Calculated properties

r²SCAN+U predicts that Li$_2$Mn(CO$_3$)$_2$(O$_2$) [#15] has a formation enthalpy of -1.57 eV per atom.

r²SCAN+rVV10 gives MoSn$_3$As$_6$ [#2] a density of 6.67 g/cm^3, a decomposition energy (negative if stable) of 90 meV/atom, a cohesive energy of 3.53 eV per atom and a N(E$_F$) of 0.36 per eV per atom.

r²SCAN+U gives NaMnScO$_3$ [#160] a spin-spiral energy gain over the lowest collinear state of 15.2 meV per magnetic atom, a spin-spiral twist rate q of 376 ° per nm, a spin-spiral period of 10 Å and a spin-spiral turn angle between the closest neighbors that turn, measured from collinear alignment of 60 deg.

r²SCAN+rVV10 predicts that V3Se5 [P-1] has a volume per atom of 20.0 Å3/atom.

r²SCAN gives In$_6$B [#8] a density of 6.38 g/cm^3, a cohesive energy of 2.89 eV per atom and a N(E$_F$) of 0.20 per eV per atom.

r²SCAN+U predicts that Cu$_2$VO$_3$ [#1] has a formation enthalpy of -1.48 eV per atom.

r²SCAN predicts that CaMnHf$_2$Se$_6$ [#162] has a density of 5.88 g/cm^3, a decomposition energy (negative if stable) of 45 meV/atom and a cohesive energy of 4.86 eV per atom.

r²SCAN predicts that SrCoMnN$_2$ [#63] has a volume per atom of 13.8 Å3/atom.

HSE06 predicts that MgTiO2 [P63/mmc] has a calculated smallest valence-to-conduction band separation at the same k-point of 2.26 eV, a density of 4.67 g/cm^3 and a decomposition energy (negative if stable) of 56 meV/atom.

r²SCAN+rVV10 predicts that Ag$_2$PtMoTe$_6$ [#2] has a formation enthalpy of -0.17 eV per atom.

r²SCAN+U gives Cu4GeO6 [C222] a volume per atom of 11.3 Å3/atom.

r²SCAN+U gives Al$_2$VBO$_6$ [#62] a rigidity modulus of 137 GPa and an E of 341 GPa.